First-principles data

## CsGa3Se2O6F6 (P63mc)
r2SCAN shifted to the HSE06 gap results
refractive index perpendicular to the c axis at 589 nm: 1.68
RI at 589 nm (along c): 1.60

## La8IrIn3 (P63mc)
r2SCAN results
heat of formation: -0.57 eV atom⁻¹

## NdIr2Si2 (I4/mmm)
r2SCAN results
shear modulus G: 113 GPa
Young's modulus of elasticity: 277 GPa
Poisson's ratio ν: 0.23
ρ_calc: 11.4 g/cm3
bulk modulus of elasticity: 168 GPa
universal anisotropy factor AU: 0.24

## Y12Fe6Ga (Im-3)
r2SCAN results
shear modulus G: 27.1 GPa
Young's modulus of elasticity: 69.7 GPa
Poisson's ratio ν: 0.29
ρ_calc: 5.22 g/cm3
bulk modulus of elasticity: 54.0 GPa
universal anisotropy factor AU: 0.08

## Al6Co5Fe (Cmmm)
r2SCAN results
theoretical Eg: 0.00 eV

## Ho2CdGe2 (P4/mbm)
HSE06 results
remark: 4f levels left out
theoretical Eg: 0.00 eV

## ZnO (P3m1)
r2SCAN results
linear pressure coefficient of Eg: 9.8 meV/GPa
theoretical band gap volume deformation potential: -1.47 eV
theoretical change in the smallest direct energy gap per unit volumetric strain: -1.47 eV
bulk modulus of elasticity: 150 GPa
measured: ZnO (P63mc): pressure slope of the gap = 23.5 meV/GPa, bulk modulus = 144 GPa

## InMnAu2 (P2/m)
r2SCAN results
density of states at the Fermi level with spin-orbit coupling: 0.32 per eV per atom

## Sc5ZrPt4 (P4/mmm)
r2SCAN results
K0: 119 GPa

## RuCs2Br5Cl (I4mm)
r2SCAN+rVV10 results
energy offset ΔE to the next same-spin valence band: 0.50 eV

## PdGa3 (Pnma)
r2SCAN results
mean Bader atomic volume of palladium: 18.7 Å^3
mean Bader atomic volume of gallium: 15.8 Å^3

## Ga5Mg2 (C2/m)
r2SCAN results
hyperbolic window width: 0.00 eV
average interband dielectric loss factor ε″ over the 800–2500 nm band: 97

## AuRb6I2Br3 (C2/m)
r2SCAN+rVV10 results
NN Rb–Br separation: 3.41 angstrom
NN Rb–Au separation: 3.50 angstrom
NN Rb–I separation: 3.58 angstrom

## C4H8B8N2 (C2/c)
r2SCAN+rVV10 results
heat of formation: 0.03 eV atom⁻¹

## VNb4Ta5 (P4/mmm)
r2SCAN results
remark: metallic, and in good metals electrons carry most of the heat
bulk/shear modulus ratio: 3.61
longitudinal acoustic velocity: 4.45 km s⁻¹
shear wave velocity: 2.00 km s⁻¹
average elastic wave velocity vm: 2.26 km s⁻¹
Debye temperature: 258 K
amorphous limit of the lattice thermal conductivity: 0.69 W m-1 K-1

## RuFeCaAs2 (I-4m2), 99Ru nuclear gamma resonance (NGR) spectrum
r2SCAN results
isomer shift at Ru nuclei with respect to a metallic Ru absorber: -0.49 mm/s
Ru quadrupole interaction eQV_zz: 0.26 mm/s
main component Vzz of the EFG tensor at Ru: 3.31 ×10²¹ V/m²
asymmetry parameter η of the Ru EFG tensor: 0.11

## Sc6PoO12 (R-3)
r2SCAN results
per-atom electron population of the occupied Sc(3d) states: 1.2
barycentre of the filled part of the Sc 3d band referenced to the valence band edge Ev: -2.29 eV
per-atom electron population of the occupied Po(6p) states: 1.3
barycentre of the filled part of the Po 6p band referenced to the valence band edge Ev: -4.85 eV
per-atom electron population of the occupied O(2p) states: 5.0
barycentre of the filled part of the O 2p band referenced to the valence band edge Ev: -1.88 eV

## C3H6Cl4N3O2P3 (Cmc21)
r2SCAN+rVV10 results
NN C–H separation: 1.09 angstrom
NN C–O separation: 1.47 angstrom
NN P–N separation: 1.57 angstrom
NN P–O separation: 1.58 angstrom
NN P–Cl separation: 2.01 angstrom

## PdPbCs2F6 (Fm-3m)
HSE06 results
theoretical Eg: 3.24 eV

## Pb2Ba3TeO9 (P-1)
r2SCAN results
mean Bader atomic volume of barium: 23.8 Å^3
mean Bader atomic volume of lead: 16.3 Å^3
mean Bader atomic volume of tellurium: 8.7 Å^3
mean Bader atomic volume of oxygen: 14.3 Å^3

## BaAgAuSe2 (Cmme)
r2SCAN+rVV10 results
heat of formation: -1.00 eV atom⁻¹

## perovskite YbRbF3
r2SCAN results
imaginary part of the interband dielectric function at 3 eV: 1.4
imaginary part of the interband dielectric function at 5 eV: 0.06

## Fr4OBr2 (I4/mmm)
r2SCAN+rVV10 results
NN Fr–O separation: 2.84 angstrom
NN Fr–Br separation: 3.80 angstrom

## CdPd(CN)6 (Fm-3m)
r2SCAN results
per-atom electron population of the occupied N(2p) states: 3.6
barycentre of the filled part of the N 2p band referenced to the valence band edge Ev: -1.41 eV